Calculated properties

When Hf3V8Cr (space group No. 115) is calculated with r²SCAN+Gutzwiller, the ratio of the Gutzwiller effective mass to the band mass is 1.09 and the RMS local magnetic moment along one axis on the most magnetic site (Gutzwiller approximation) is 2.02 μB.